Calculated properties

Compound, Case, Functional, Remark, Magnitude of the difference between its faces' vacuum levels [eV]
isolated slab with 6 metal-atom layers built from bulk P21/c HfO2 in the (100) orientation, "NH groups replacing surface oxygen one for one, 2 per 27 Å² on each face", r2SCAN on r2SCAN+rVV10 geometries, not checked against measurements; sensitive to the arrangement of H, 0.00